Simulation summary

scalar-relativistic r2SCAN predicts that the lithium–oxygen neutral-atom pair in isolation (lowest-energy state found, ratio of the interatomic potential to the unscreened nuclear repulsion) (remark: not checked against measurements) has a screening function at an interatomic distance of 0.25 Å of 0.287, a screening function at an interatomic distance of 0.3 Å of 0.225, a screening function at an interatomic distance of 0.35 Å of 0.178, a screening function at an interatomic distance of 0.4 Å of 0.142, a screening function at an interatomic distance of 0.45 Å of 0.115 and a screening function at an interatomic distance of 0.5 Å of 0.0956.
scalar-relativistic r2SCAN predicts that the germanium–tungsten neutral-atom pair in isolation (lowest-energy state found, ratio of the interatomic potential to the unscreened nuclear repulsion) (remark: not checked against measurements) has a screening function at an interatomic distance of 0.8 Å of 0.0110 and a screening function at an interatomic distance of 0.9 Å of 0.00753.
scalar-relativistic r2SCAN predicts that an isolated pair of neutral Te and Hf atoms (lowest electronic state found, the interaction energy over the bare nuclei's repulsion) (remark: not checked against measurements; lacks spin-orbit coupling, which matters here) has a screening function at an interatomic distance of 1.1 Å of 0.00386, a screening function at an interatomic distance of 1.2 Å of 0.00279, a screening function at an interatomic distance of 1.3 Å of 0.00200, a screening function at an interatomic distance of 1.4 Å of 0.00143, a screening function at an interatomic distance of 1.5 Å of 0.00103 and a screening function at an interatomic distance of 1.6 Å of 0.000713.
scalar-relativistic r2SCAN predicts that the cadmium–lutetium neutral-atom pair in isolation (lowest-energy state found, ratio of the interatomic potential to the unscreened nuclear repulsion) (remark: not checked against measurements) has a screening function at an interatomic distance of 1.5 Å of 0.000938, a screening function at an interatomic distance of 1.6 Å of 0.000684, a screening function at an interatomic distance of 1.8 Å of 0.000369, a screening function at an interatomic distance of 2 Å of 0.000200, a screening function at an interatomic distance of 2.2 Å of 0.000102 and a screening function at an interatomic distance of 2.4 Å of 4.05e-05.
scalar-relativistic r2SCAN predicts that an isolated pair of neutral Al and Cu atoms (lowest electronic state found, the interaction energy over the bare nuclei's repulsion) (remark: not checked against measurements) has a screening function at an interatomic distance of 0.5 Å of 0.0683, a screening function at an interatomic distance of 0.6 Å of 0.0473, a screening function at an interatomic distance of 0.7 Å of 0.0332, a screening function at an interatomic distance of 0.8 Å of 0.0222, a screening function at an interatomic distance of 0.9 Å of 0.0148 and a screening function at an interatomic distance of 1 Å of 0.00991.
scalar-relativistic r2SCAN gives an isolated pair of neutral K and Ti atoms (lowest electronic state found, the interaction energy over the bare nuclei's repulsion) (remark: not checked against measurements; r2SCAN's free Ti atom has a configuration that isn't the lowest in CCSD(T)) a screening function at an interatomic distance of 1.4 Å of 0.00424, a screening function at an interatomic distance of 1.5 Å of 0.00308, a screening function at an interatomic distance of 1.6 Å of 0.00222, a screening function at an interatomic distance of 1.8 Å of 0.00113, a screening function at an interatomic distance of 2 Å of 0.000580 and a screening function at an interatomic distance of 2.2 Å of 0.000282.
scalar-relativistic r2SCAN gives an isolated pair of neutral Kr and In atoms (lowest electronic state found, the interaction energy over the bare nuclei's repulsion) (remark: not checked against measurements) a screening function at an interatomic distance of 3.5 Å of -2.23e-06.
scalar-relativistic r2SCAN predicts that the cadmium–tin neutral-atom pair in isolation (lowest-energy state found, ratio of the interatomic potential to the unscreened nuclear repulsion) (remark: not checked against measurements) has a screening function at an interatomic distance of 1.4 Å of 0.00197, a screening function at an interatomic distance of 1.5 Å of 0.00137, a screening function at an interatomic distance of 1.6 Å of 0.000950, a screening function at an interatomic distance of 1.8 Å of 0.000440, a screening function at an interatomic distance of 2 Å of 0.000179 and a screening function at an interatomic distance of 2.2 Å of 4.37e-05.
scalar-relativistic r2SCAN gives an isolated pair of neutral N and Ru atoms (lowest electronic state found, the interaction energy over the bare nuclei's repulsion) (remark: not checked against measurements) a screening function at an interatomic distance of 1 Å of 0.00614, a screening function at an interatomic distance of 1.1 Å of 0.00301, a screening function at an interatomic distance of 1.2 Å of 0.000957, a screening function at an interatomic distance of 1.3 Å of -0.000358 and a screening function at an interatomic distance of 1.4 Å of -0.00115.
scalar-relativistic r2SCAN predicts that the calcium–germanium neutral-atom pair in isolation (lowest-energy state found, ratio of the interatomic potential to the unscreened nuclear repulsion) (remark: not checked against measurements) has a screening function at an interatomic distance of 1.8 Å of 0.000722, a screening function at an interatomic distance of 2 Å of 0.000258, a screening function at an interatomic distance of 2.2 Å of -7.6e-05 and a screening function at an interatomic distance of 2.4 Å of -0.000359.
scalar-relativistic r2SCAN predicts that an isolated pair of neutral Mo and Ru atoms (lowest electronic state found, the interaction energy over the bare nuclei's repulsion) (remark: not checked against measurements) has a screening function at an interatomic distance of 0.7 Å of 0.0236, a screening function at an interatomic distance of 0.8 Å of 0.0158, a screening function at an interatomic distance of 0.9 Å of 0.0104, a screening function at an interatomic distance of 1 Å of 0.00676, a screening function at an interatomic distance of 1.1 Å of 0.00440 and a screening function at an interatomic distance of 1.2 Å of 0.00281.
scalar-relativistic r2SCAN predicts that the argon–iodine neutral-atom pair in isolation (lowest-energy state found, ratio of the interatomic potential to the unscreened nuclear repulsion) (remark: not checked against measurements) has a screening function at an interatomic distance of 0.6 Å of 0.0436, a screening function at an interatomic distance of 0.7 Å of 0.0307, a screening function at an interatomic distance of 0.8 Å of 0.0225, a screening function at an interatomic distance of 0.9 Å of 0.0170, a screening function at an interatomic distance of 1 Å of 0.0130 and a screening function at an interatomic distance of 1.1 Å of 0.00999.
scalar-relativistic r2SCAN gives an isolated pair of neutral P and S atoms (lowest electronic state found, the interaction energy over the bare nuclei's repulsion) (remark: not checked against measurements) a screening function at an interatomic distance of 1.5 Å of 0.000279, a screening function at an interatomic distance of 1.6 Å of -0.000997 and a screening function at an interatomic distance of 1.8 Å of -0.00229.
scalar-relativistic r2SCAN gives the argon–thallium neutral-atom pair in isolation (lowest-energy state found, ratio of the interatomic potential to the unscreened nuclear repulsion) (remark: not checked against measurements) a screening function at an interatomic distance of 0.3 Å of 0.121, a screening function at an interatomic distance of 0.35 Å of 0.0950, a screening function at an interatomic distance of 0.4 Å of 0.0754, a screening function at an interatomic distance of 0.45 Å of 0.0603, a screening function at an interatomic distance of 0.5 Å of 0.0489 and a screening function at an interatomic distance of 0.6 Å of 0.0335.
scalar-relativistic r2SCAN gives an isolated pair of neutral K and I atoms (lowest electronic state found, the interaction energy over the bare nuclei's repulsion) (remark: not checked against measurements) a screening function at an interatomic distance of 2 Å of 0.000560, a screening function at an interatomic distance of 2.2 Å of 3.67e-05, a screening function at an interatomic distance of 2.4 Å of -0.000307 and a screening function at an interatomic distance of 2.6 Å of -0.000526.
scalar-relativistic r2SCAN gives the chlorine–technetium neutral-atom pair in isolation (lowest-energy state found, ratio of the interatomic potential to the unscreened nuclear repulsion) (remark: not checked against measurements) a screening function at an interatomic distance of 0.6 Å of 0.0438, a screening function at an interatomic distance of 0.7 Å of 0.0312 and a screening function at an interatomic distance of 0.8 Å of 0.0221.